First-principles data

| Compound | Case | Functional | Remark | Domain-wall energy per unit length (negative when stripes are favoured) [meV/Å] | DW thickness via the steepest gradient between neighbouring rows [Å] | Maximum polar displacement between domain walls normalized to the single-domain value |
|---|---|---|---|---|---|---|
| uncharged 180° domain wall in an NbOI2-type monolayer of NbOCl2 | at +4% strain along the metal-oxygen chain axis with the other axis held, started between two pairs of chains, two walls per 4 cells | r2SCAN+rVV10 | not checked against measurements; the wall may be at a saddle, and functionals differ widely | 0.05 | 3.7 | 1 |